Simulation summary

* CuAgNb2O6 [P21]: SG4 (remark: doubtful: it includes the strain energy of another functional's geometry) mixing energy relative to CuNbO3 and AgNbO3 in the P21/c structure 20.84 meV/atom